Simulation summary

Task: estimate the vdW-DF2 result for SrCdBiF [P4/nmm] (+2% uniaxial strain along [110]).
Answer: calculated bandgap 0.29 eV

Task: estimate the PBE0-1/3 result for Cd3Hg2S2Te3 [Imm2, #44].
Answer: calculated bandgap 1.67 eV